- amorphous In-Ga-Zn oxide (In:Ga:Zn = 1:4:1), O atom (bonded to 2 Ga and 2 Zn; 3.78 Å from the defect) at interstitial H (charge +1; as a hydroxyl; nearest metals Ga at 2.3 Å, Zn at 2.4 Å, Zn at 2.4 Å, Ga at 2.7 Å and Ga at 3.0 Å): r²SCAN (remark: such values missed their lab check; a learned potential made the glass) ¹⁷O quadrupolar coupling constant C_Q 2.99 MHz, EFG tensor asymmetry 0.77
- amorphous ternary oxide containing gallium and zinc in a mole ratio of 1 to 1, O atom (of a hydroxyl; neighbours Ga at 1.89 Å (which has 4 O), Ga at 2.15 Å (5 O); H at 0.999 Å; 1.0 Å from the defect) at interstitial H (charge +1; as a hydroxyl; nearest metals Ga at 2.4 Å, Zn at 2.6 Å, Zn at 2.6 Å, Ga at 2.6 Å and Zn at 2.7 Å): r²SCAN (remark: such values missed their lab check; a learned potential made the glass) ¹⁷O quadrupolar coupling constant C_Q 6.53 MHz, EFG tensor asymmetry 0.24
- pristine m-WO3(001), ordered monolayer of the thiol C11H25NS (R-SH → RS* + H*, R = 11-aminoundecyl, H* on a surface anion): r2SCAN+rVV10 on rev-vdW-DF2 geometries (remark: not checked against measurements; a small difference, which magnifies errors; at one density or more, protons moved, so the layer isn't quite the equation's product) grafting energy per additional molecule between grafting densities of 1.84 and 3.69 nm⁻² (negative = favourable) -1.9 eV
- alpha-quartz SiO2(10-10) carrying 7.6 vicinal silanols per square nanometre, band of the antisymmetric Si-C stretch of CH3 bonded to Si (mixed with the rock of CH3 bonded to Si; one mode per cell) at the reacting site after the step O-H* + SiMe3(NMe2) → O-SiMe3* + HNMe2, lateral cell size 1.3 nm²: r2SCAN+rVV10 (remark: not checked against measurements; the product may have lower forms; less sure, as it couples to atoms that were held) integrated IR absorption intensity per cell, polarised along the surface normal 0.0 km/mol
- Ge(111) surface with H termination, reaction CH3(g) + H* → CH4(g) (abstraction by a radical) at a surface Ge atom, 1.25 nm² slab cell: HSE06-D3(BJ)//r2SCAN+rVV10 with a ωB97M-V cluster correction (remark: not checked against measurements) E_ads before reaction (negative = bound) -0.07 eV, reaction energy from separated reactants to separated products -1.62 eV
- elementary step CH3CH2OH* → CH3CHOH* + H* over Mo(110) in the presence of 1.7 adsorbed PhEt molecules per nm², 1.75 nm² cell, PhEt: ethylbenzene: rev-vdW-DF2 (remark: this method missed its lab check on clean surfaces' barriers; the search may have missed a lower arrangement of the layer; any barrier to entering the layer is left out) TS energy vs. gas-phase reactant -0.06 eV
- low-density a-SiO2 with one extra Ni atom, net charge +1, Fermi energy at midgap, cell average over ground-state sites: PBEsol on r2SCAN geometries (remark: not checked against measurements; the glass is a bond-switching model) E_sol (ref. bulk Ni) 3.07 eV, dissolution energy with respect to a free Ni atom -2.39 eV
- zinc-blende InP in F-43m, vacancy of P next to interstitial H, charge 0, C2v symmetry, local vibrational mode: the highest of 3, an asymmetric In-H-In stretch: r²SCAN (remark: the cell may be too small; may depend on the cell's size and k-points; rough, as the stretch pulls hard on its neighbours) H→D isotope shift of the defect's harmonic vibrational frequency -268.7 1/cm, ratio of harmonic wavenumbers before and after replacing the H atom in the defect with deuterium 1.405
- dissociation of adsorbed HCOOH into CHOH* and O* on Ru(10-15) bearing 2.2 trimethylenemethane per nm², 1.35 nm² cell, tmm: trimethylenemethane: harmonic transition-state theory on r2SCAN+rVV10//rev-vdW-DF2 (remark: the same calculation in rev-vdW-DF2 missed its lab check on clean surfaces' barriers; the layer rearranges into a lower form than its reference; an adsorbed state may be short-lived; the layer has a lower arrangement that the search missed; counts from the reactant's rearranged layer; the search may have missed a lower arrangement of the layer) base-10 logarithm of the forward reaction rate constant in s⁻¹ at 200 °C 3.5, base-10 logarithm of the forward reaction rate constant in s⁻¹ at 300 °C 5.1, base-10 logarithm of the forward reaction rate constant in s⁻¹ at 400 °C 6.2
- amorphous ternary oxide containing indium and gallium in a mole ratio of 2 to 1, In atom (bonded to 5 O and 1 H; to 6 O without the defect; 1.86 Å from the defect) at an O vacancy holding one H (charge +1; as H on metal; the missing O was bonded to 2 In and 2 Ga; nearest metals In at 1.9 Å, Ga at 2.0 Å, In at 2.1 Å, Ga at 2.9 Å and Ga at 3.6 Å): r²SCAN (remark: such values missed their lab check, which had only other elements; a learned potential made the glass; includes a lasting rearrangement of the glass) C_Q(¹¹⁵In) 149 MHz, EFG tensor asymmetry 0.70
- O-covered Au(111) at a coverage of 20.6 O atoms/nm², starting from the clean surface, lateral cell area of 0.87 nm²: r2SCAN+rVV10 (remark: a rebuilt layer, which a real surface needn't reach; from a provisional projection) avg. ICOHP (Au–Au back bonds, intact), before modification, surface Au binding 1 added O -0.67 eV, final-state average ICOHP of the unbroken back bonds to Au of surface Au atoms having 1 added O neighbours -0.68 eV
- reaction Ir(cod)(Cp)* + O* → Ir(cyclo[CCHCHCHCH])(cod)* + OH* on Ir(111), cod: 1,5-cyclooctadiene: harmonic transition-state theory on r2SCAN+rVV10//rev-vdW-DF2 (remark: the same calculation in rev-vdW-DF2 missed its lab check on barriers; an adsorbate's ring lies on the surface, and has nearly left its metal; a lower path, on which other bonds change too, may exist; only an estimate, as no saddle converged) base-10 logarithm of the per-site reverse rate constant in s⁻¹ at 300 °C and unit coverages -17.2